DFT results

crystal, symmetry, case, theory, remark, E − E(most stable terrace site) [eV]
copper, Fm-3m, "N adatom on the (111) surface, unreconstructed, with the B step (close-packed, with a triangular microfacet), on the vicinal (332) surface with terraces 11.7 Å wide, one N per 7.6 Å of step, with N at the step, bonded to 1 Cu of the step's edge, 1 Cu of the terrace and 2 Cu of the step's foot", r²SCAN+rVV10 on rescaled PBEsol geometries, not checked against measurements, -0.18